r2SCAN run on amorphous In-Ga-O with In:Ga = 2:1, 13 O atoms (those within 4 Å of the defect) at an O vacancy (charge +2; the missing O was bonded to 2 In and 1 Ga; nearest metals Ga at 2.0 Å, In at 2.3 Å, In at 2.6 Å, Ga at 2.9 Å and Ga at 3.7 Å) (remark: not checked against measurements; a learned potential made the glass; without the cell's charged background, about 0.2 eV higher per unit of positive charge) finished: mean initial-state O 1s binding-energy shift (relative to the same atoms without the defect) = 0.24 eV
ωB97M-V/C-PCM//B3LYP-D4 run on Si–N bond-breaking reaction of Si(NH2)F2-N(SiH3)2 (a cluster representing silicon nitride) with HF and H3PO4 in water, 3 additional explicit water molecules, 1 M preassociated etchant, associative pathway (remark: this method missed its lab check; in ωB97M-V/SMD it lies below a neighboring minimum, so is no barrier from that side) finished: Gibbs energy of the third transition state relative to the separated reactants (2 H transfers, 25 °C) = -40.7 kJ/mol